Calculated properties

Task: estimate the PBEsol result for ordered AlP₀.₆₂₅As₀.₃₇₅ [Amm2] (Amm2-ordered, unlike-pair fraction 54%).
Answer: E − E(Amm2 order, 38% unlike pairs) 0.324 meV atom⁻¹